Computed values

Calculations on PbMg₃S₄ in Pm3̄m with LDA (remark: doubtful: it includes the strain energy of another functional's geometry) yield a ΔH_mix relative to PbS (Fm3̄m) and MgS (Fm3̄m) of 150.7 meV/atom.
Calculations on MgPb3S4 in Pm-3m with PET-OMAD-S (machine-learned potential) (remark: doubtful: the cell and its end members may not have kept one structure) yield a ΔH_mix relative to PbS (Fm3̄m) and MgS (Fm3̄m) of 102.6 meV/atom.